We ran HSEsol on Na2PdS2 [Cmc21] and found that its average volume per atom is 19.5 Å^3/atom.